Calculated properties

Calculations on AuCuSi₂Sr (F222, no. 22) with DFT (PBEsol) yield a mean atomic volume of 18.1 Å³ per atom.
With r2SCAN+rVV10, we obtain for RbPtO6Cl (P312) (-0.5% uniaxial strain along [0001]) a mean atomic volume of 14.3 Å³ per atom.